First-principles data

1. 4H-SiC, pair made of an arsenic substitutional on silicon and a scandium substitutional on silicon, 4H polytype, charge +1, spin 1/2, on the hexagonal site of Si and the quasi-cubic site of Si, about Cs symmetry, nucleus: Si with 4 C at 1.86 to 1.90 Å, 1.88 Å from the atom with the most spin: r²SCAN on HSE06 geometries N↑ − N↓ in the atom's Voronoi cell 0.002 electrons
2. HfO2 (Pca21), C on O's site next to interstitial H, charge 0, spin 1/2, on the O site with 3 Hf at a mean 2.10 Å, about C1 symmetry, nucleus: Hf with 6 O at 2.05 to 2.27 Å and 1 C at 2.27 Å, 2.27 Å from the atom with the most spin: DD-PBE0 on HSE06 geometries (remark: this charge is never the stable one; the electron may be partly the host's own) N↑ − N↓ in the atom's Voronoi cell 0.037 electrons